{"compound": "Cu2Sb-type MnAlGe", "space_group": "P4/nmm", "system": "(110) biaxial strain, ε = +2%", "method": "r²SCAN", "net magnetization [Bohr magnetons per atom]": 0.8, "experiment": "unstrained MnAlGe (Cu2Sb type, P4/nmm): saturation moment per atom 0.567 μB"}